Calculated properties

Formula, System, Method, Remark, Result
"freestanding (111)-oriented film of cubic ZrO₂ (P4̄3m, 5 cation layers thick)", "at -1.5% biaxial strain, bare, held to its symmetry", r2SCAN+rVV10, not checked against measurements; keeps its phase only while its symmetry is held, average M–O_3c bond length on the positive polar face 2.21 Å; average Bader charge on O atoms bonded to 3 cations at the positively polarized surface -1.34 e; average M–O_4c bond length on the positive polar face 2.19 Å; average Bader charge on O atoms bonded to 4 cations at the positively polarized surface -1.35 e
polar o-phase (Pca21) HfO₂ (001) film with 6 layers of metal ions and vacuum on both sides, "c as the polar axis, uptake of 1 H₂O per surface plus transfer of 1 H⁺ from the positive to the negative surface, cell area 26 Å²", r2SCAN+rVV10, not checked against measurements, mean bond length of oxygen with 3 cation neighbours on the negatively polarised face 2.11 Å; ⟨q_Bader⟩ of O bound to 3 cations at the P− face -1.32 e; mean bond distance of OH with 1 neighboring cation at the surface with negative polarization charge 2.04 Å; Bader charge averaged over OH species bonded to 1 cation at the surface with negative bound charge -0.69 e; mean bond distance to the cations for 2-coordinate OH on the negatively polarised face 2.17 Å; ⟨q_Bader⟩ for OH coordinated by 2 cations on the negative polar face -0.68 e
unsupported (111) nanosheet comprising 2 cationic layers of m-Hf₀.₅Zr₀.₅O₂ (P21/c), "alternating Hf and Zr planes, 4 O per surface per 49 Å² cell replaced by 2 F each", r2SCAN+rVV10, not checked against measurements; it may have no barrier to the lower form; only metastable, mean M–(μ_3-O) bond distance on the face with the higher vacuum energy level 2.08 Å; average Bader charge of 3-fold cation-coordinated oxygen at the higher-vacuum-level surface -1.29 e; mean M–(μ_4-O) bond distance on the face with the higher vacuum energy level 2.22 Å; average Bader charge of 4-fold cation-coordinated oxygen at the higher-vacuum-level surface -1.34 e